We ran r2SCAN with HSE06's shift on a-ITZO (Sn:In:Zn = 68:18:14) (remark: a learned potential made the glass) and found that its refractive index n at λ = 633 nm is 2.091. We ran r2SCAN with HSE06's shift on amorphous aluminum hafnium titanium oxide (Hf/(Al+Hf+Ti) = 0.36, Ti/(Al+Hf+Ti) = 0.28) (remark: a learned potential made the glass) and found that its calculated optical band gap Eg from the Tauc plot is 4.25 eV and its refractive index n at λ = 633 nm is 2.077. When amorphous Zr53Si47 oxide is calculated with r2SCAN+rVV10 (remark: a learned potential made the glass), the mass per unit volume is 3.810 g/cm3, the tensile modulus is 85.9 GPa, the mean cationic coordination number ⟨CN⟩ is 5.08, the mean bond length is 1.931 Å and the formation energy E_f is -3.28 eV per atom. We ran r2SCAN with HSE06's shift on amorphous La35Al34Sr31 oxide (remark: a learned potential made the glass) and found that its calculated optical band gap Eg from the Tauc plot is 5.24 eV and its refractive index n at λ = 633 nm is 1.870.